{"formula": "Br2CdCs2F2", "sg": "I4/mmm", "xc": "r²SCAN+rVV10", "m_h* (ab plane) [m_0]": 1.5, "c-axis hole effective mass [m_0]": 6.8}
{"formula": "F6Rb2Tl2Zn", "sg": "C2/m", "xc": "r²SCAN", "electron effective mass [m_0]": 0.88}